Task: estimate the ωB97M-V//ωB97X-D3(BJ) result for gaseous InCl3(AsH3) (name: (arsine)trichloroindium) (remark: DFT may falsely share the charge between the ion's pieces).
Answer: energy change of the cation on relaxation from the neutral geometry (cation consists of weakly bound fragments) -1.41 eV

Task: estimate the ωB97M-V//ωB97X-D3(BJ) result for gaseous TaF5(C2H4) (name: (ethylene)pentafluorotantalum) (remark: DFT may falsely share the charge between the ion's pieces).
Answer: energy change of the cation on relaxation from the neutral geometry (cation consists of weakly bound fragments) -1.67 eV